At the PET-MAD-S 1.6 (machine-learned potential) level, NaYIn2Br6 (R3) shows an atomic volume of 34.7 Å3/atom.
According to AM05, L12 CrNi3 (Pm-3m, No. 221) has an atomic volume of 10.6 Å3/atom.
At the r²SCAN+rVV10 level, Mo2GaC (R3m, No. 160) shows an atomic volume of 13.1 Å3/atom.
At the PET-OMat-S (machine-learned potential) level, CaYIr4 (F-43m, No. 216) (+1% (001) biaxial strain) shows an atomic volume of 18.3 Å3/atom.